Computed values

We ran ωB97X-D3(BJ) on gaseous Au(OH)⁻ (doublet, anion of: hydroxogold) and found that its Au-O internuclear distance is 2.113 Å.